Simulation summary

NaKIn2O2 [Cm] by optB88-vdW → orientationally averaged effective hole mass (harmonic average) 0.890 mₑ